{"formula": "ZrO2", "sg": "Pca21", "case": "interstitial K, with the pure elements as reservoirs", "xc": "hybrid DFT (HSE06)", "remark": "a lower state may be missing; not checked against measurements", "formation energy with Fermi level in mid gap [eV]": 5.44, "most stable charge with Fermi level in mid gap [e]": 1, "formation energy with Fermi level at valence band top (charge +1) [eV]": 2.67, "formation energy with Fermi level at valence band top (charge 0) [eV]": 7.17}
{"formula": "O2 interstitial in amorphous InGaZnO4 with a low mass density of 5.53 g cm⁻³", "case": "site bordering a void, geometry at charge 0: spin-triplet O2, one O without metal bonds, the other with d(O–Zn) = 2.38 Å", "xc": "HSE06 (relaxed in HSE06)", "remark": "a learned potential made the glass; not checked against measurements, and a related check on crystals missed; one site in one model", "transition level below conduction band (0/-2) [eV]": 0.39, "transition level below conduction band (0/-1) [eV]": 0.57, "transition level below conduction band (-1/-2) [eV]": 0.21}
{"formula": "Si-N cleavage reaction in the SiN_x wet etch by aqueous NH3 (model cluster Si(OH)3-N(SiH3)2)", "case": "1 M etchant, 3 more waters treated explicitly, associative channel", "xc": "LC-ωPBE-D3(BJ)/SMD//B3LYP-D4", "remark": "this method missed its lab check", "Gibbs energy of the reactant complex relative to the separated reactants (25 °C) [kJ/mol]": 18.7, "Gibbs energy of the first transition state relative to the separated reactants (Si-N forms, 25 °C) [kJ/mol]": 116.1, "Gibbs energy of the intermediate relative to the separated reactants (adduct, 25 °C) [kJ/mol]": 91.9, "Gibbs energy of the product complex relative to the separated reactants (25 °C) [kJ/mol]": 18.3}
{"formula": "clean monoclinic HfO2(-111)", "case": "ordered monolayer of the thiol C6H6S (R-SH → RS* + H*, R = phenyl, H* on a surface anion), 4.58 molecules per square nanometre, with 2 in the computational cell", "xc": "optB88-vdW on rev-vdW-DF2 geometries", "remark": "not checked against measurements; protons moved, so the layer isn't quite the equation's product", "reaction energy per molecule (from the uncoated surface and the gas, negative if favourable) [eV]": -1.52}
{"formula": "polar Pca2₁ phase of HfO2 with 18.8 cat.% Nd and compensating vacancies on 4.69% of O sites", "case": "cell and ions relaxed to zero stress, single Hf26Nd6O61 SQS cell, single-domain state, 1 along the long axis, 3 along P measured from the fluorite phase", "xc": "hybrid DFT (HSE06)", "remark": "not checked against measurements; the polar phase is strongly distorted", "elastic constant C11 [GPa]": 336, "elastic constant C22 [GPa]": 364, "elastic constant C33 [GPa]": 365, "elastic constant C23 [GPa]": 129, "elastic constant C13 [GPa]": 109, "elastic constant C12 [GPa]": 124}
{"formula": "an interstitial H2 molecule in amorphous In-Zn oxide (In:Zn = 1:5)", "case": "mean over sites beside voids", "xc": "HSE06 (relaxed in HSE06) + transition-state theory with r²SCAN prefactors", "remark": "a learned potential made the glass; not checked against measurements", "log10 of the lowest-barrier hop's rate per second (charge 0, from H2 to one H on metal and a hydroxyl, at 100 °C)": 6.4, "log10 of the lowest-barrier hop's rate per second (charge 0, from H2 to one H on metal and a hydroxyl, at 250 °C)": 8.0, "log10 of the lowest-barrier hop's rate per second (charge 0, from H2 to one H on metal and a hydroxyl, at 400 °C)": 8.8}
{"formula": "orthorhombic InPd2", "sg": "Pnma, no. 62", "case": "crystal structure from r2SCAN, cell edges b, a, c in order of increasing length", "xc": "r²SCAN + SOC + Boltzmann transport with a constant relaxation time", "remark": "the same calculation in r2SCAN missed its lab check on Hall coefficients for a constant mean free path; the mean Hall coefficient's sign depends on the scattering that is assumed; so anisotropic that a polycrystal's value can lie far from the mean", "ordinary weak-field Hall coefficient at 295 K (negative if electron-like) (field along a) [×10⁻¹⁰ m³/C]": 0.842, "ordinary weak-field Hall coefficient at 295 K (negative if electron-like) (field along b) [×10⁻¹⁰ m³/C]": -1.35, "ordinary weak-field Hall coefficient at 295 K (negative if electron-like) (field along c) [×10⁻¹⁰ m³/C]": 1.84, "ordinary weak-field Hall coefficient at 295 K (negative if electron-like) (averaged over directions) [×10⁻¹⁰ m³/C]": 0.445}
{"formula": "interstitial O in amorphous In-Ga-Zn oxide (In:Ga:Zn = 4:1:1)", "case": "at a site where it rests at charge 0 as a peroxide ion, with O bonded to In at 2.16 Å, In at 2.18 Å, and O bonded to Zn at 2.07 Å, In at 2.32 Å, In at 2.40 Å", "xc": "HSE06 (relaxed in HSE06)", "remark": "a learned potential made the glass; not checked against measurements, and a related check on crystals missed; one site in one model", "transition level below conduction band (0/-1) [eV]": 0.53, "transition level below conduction band (-1/-2) [eV]": 1.37, "transition level above valence band (0/-2) [eV]": 1.48, "transition level above valence band (0/-1) [eV]": 1.90, "transition level above valence band (-1/-2) [eV]": 1.05}
{"formula": "OH-terminated amorphous Ta2O5 (4.7 OH nm⁻²)", "case": "reaction O-[C3H9Si]* + HfCl4 → O-HfCl3* + [C3H9Si]Cl at a full inhibitor layer of (dimethylamino)trimethylsilane (bound by SiMe3(NMe2) + H* → SiC3H9* + C2H7N; 3.9 per nm²), at a gas pressure of 10 Pa, in a 1.27 nm² simulation cell", "xc": "transition-state theory on ωB97M-V//r²SCAN+rVV10", "remark": "not checked against measurements; a higher saddle may lie on the way; one patch of a glass that a learned potential made; the slab has a lower form; with estimated vibrations", "Arrhenius activation energy of the reaction from the adsorbed state (250 °C) [eV]": 2.43, "log10 of the rate constant of the reaction from the adsorbed state in s⁻¹ (250 °C)": -11.3, "log10 of the reverse rate constant in s⁻¹ (250 °C)": -2.1, "log10 of the reaction probability per collision (250 °C)": -24.3}
{"formula": "bare Mo(110) vs. amorphous Si3N4, NH2 and NH densities 4.3 and 4.3 nm⁻²", "case": "initial uptake of MoCl5 after the inhibitor butyl(dimethylamino)dimethylsilane (100 Pa; a full layer wherever it stays), under 10 Pa of precursor", "xc": "transition-state theory on optB88-vdW//r²SCAN+rVV10 (no better than guessing on published processes)", "remark": "r2SCAN+rVV10 missed its lab check on sticking probabilities; first steps on ideal surfaces, not a film's selectivity; one patch of a glass that a learned potential made; the slab has a lower form; this approach missed its lab check on selectivity; uptake on Mo(110) is rough; uptake on Si3N4 may be too high", "log10 of the uptake rate on Mo(110) over that on Si3N4 (250 °C)": 0.0, "log10 of the uptake rate on Mo(110) over that on Si3N4 (400 °C)": 0.0, "log10 of the uptake rate on Mo(110) over that on Si3N4 (550 °C)": 0.4}
{"formula": "α-quartz silicon(IV) oxide", "sg": "P3221, no. 154", "case": "point defect Sn_Si, spin state with total moment 0 μB for defect charge 0 and 1 μB for defect charge -1", "xc": "HISS + one-dimensional multiphonon theory with HSE06 coupling", "remark": "the same atoms are lower as another defect; one vibration describes it poorly; near or past the s-wave limit, so it only shows fast capture; such values missed their lab check badly, and real capture can be far faster", "direct multiphonon capture cross-section at 300 K (electron capture at charge 0) [cm²]": 5.4e-13}
{"formula": "a single Rh adatom on two layers of pseudomorphic Ir on Rh(111)", "xc": "transition-state theory on RPBE with PBEsol's prefactor", "remark": "not checked against measurements; the added element's arrangement is assumed", "rate per path of hopping in the easiest direction (25 °C) [s⁻¹]": 7.6e+08, "rate per path of hopping in the easiest direction (100 °C) [s⁻¹]": 3.8e+09, "rate per path of hopping in the easiest direction (250 °C) [s⁻¹]": 2.4e+10, "rate per path of hopping in the easiest direction (400 °C) [s⁻¹]": 6.5e+10}
{"formula": "SnO2 (tetragonal, P42/mnm) with 2.08% Se occupancy of the O site (1.1×10²¹ cm⁻³)", "case": "periodic array of neutral dopants, at the undoped r2SCAN lattice, site symmetry m, no spin-orbit coupling", "xc": "HSE06 on r²SCAN geometries", "remark": "not checked against measurements; another form is close in energy, and other methods may prefer it", "band velocity relative to the undoped band's (corrected for the array's band folding, conduction band, at the level that one electron per dopant would reach)": 1, "spectral weight kept by the unfolded band (conduction band, at the level that one electron per dopant would reach) [%]": 94, "share of the band on Se (conduction band, at the level that one electron per dopant would reach) [%]": 2.0, "share of the band on the replaced atom before doping (conduction band, at the level that one electron per dopant would reach) [%]": 0.9}
{"formula": "4H-SiC", "sg": "P63mc", "case": "interstitial H next to interstitial H, 4H polytype, charge 0, atom: Si with 4 C at 1.87 to 1.92 Å, 1.9 Å from the defect", "xc": "PBEsol ΔSCF on r²SCAN geometries", "remark": "such values missed their lab check; the frozen core may make Si's shifts 10 to 20% too large", "core-level Si 2p binding-energy shift (relative to the same site in the perfect crystal) [eV]": 0.07, "core-level Si 2p binding-energy shift (relative to the mean over Si's sites in the perfect crystal) [eV]": 0.09}
{"formula": "gas-phase reaction Fe(chd)(CO)3 → Fe(chd)(CO)2 + CO", "case": "chd: 1,3-cyclohexadiene", "xc": "ωB97M-V//PBE0-D3(BJ)", "remark": "this method missed its lab check; a ground state's spin is unsure", "bond dissociation enthalpy at 298 K [kJ/mol]": 172.1, "Gibbs energy of reaction at 298 K and 1 bar [kJ/mol]": 123, "Gibbs energy of reaction at 500 K and 1 bar [kJ/mol]": 88, "Gibbs energy of reaction at 700 K and 1 bar [kJ/mol]": 54}
{"formula": "free-standing β-Ga2O3 (100) slab (C2/m phase) with 6 cation layers", "case": "indexed with a = 12.2 Å, b = 3.0 Å, c = 5.8 Å, (2×1) surface cell, unpassivated", "xc": "r²SCAN+rVV10", "remark": "not checked against measurements", "spacing between cation layers 1 and 2 (counted from the surface, mean of both faces) [Å]": 2.967, "spacing between cation layers 2 and 3 (counted from the surface, mean of both faces) [Å]": 2.942, "spacing between cation layers 3 and 4 (counted from the surface, mean of both faces) [Å]": 2.969}